crystal  symmetry  system  lab value  functional  remark  magnetic moment [μ_B/atom]
Ti2Mn2Ir2GaAl  P-4m2  on the lattice of Ti2Mn2Co2GaAl  -  r2SCAN  doubtful  0.66
Co2NiAg3  P3m1  -  -  MGGAC  -  0.73
SmS2  P4/nmm  -  -  r2SCAN+D3(BJ)  -  1.72
Rb2NaFeBr6  Fm-3m  -  -  PBEsol  not the ground state  0.50
CrPt3S8  C2/m  -  -  vdW-DF-cx  -  0.21
Eu2AuZn2Sb3  P63/mmc  at 0.5 GPa  -  HSE06  -  1.75
Ti3VTe6  R-3  -  -  v2-sregTM  -  0.42
LaCoO3  Imma  at p = 6 GPa  LaCoO3 (phase not stated): saturation moment per atom = 0.14 μB (epitaxial film under tensile strain)  HSE06  -  0.00
FeIr3  P63/mmc  -  -  HSE06  not the ground state  0.95
Ta2Pt9Ni  P4/mmm  -  -  PBEsol  -  0.06
Fe5Al3  Cmmm  ε_[001] = +0.75%, uniaxial  -  r2SCAN  doubtful: it relaxed to a cell whose proportions differ from the given one's by over 8%  1.52
Mg3ZnV2O8  R-3m  ε_[0001] = +2.4%, uniaxial  -  PBEsol+U  -  0.14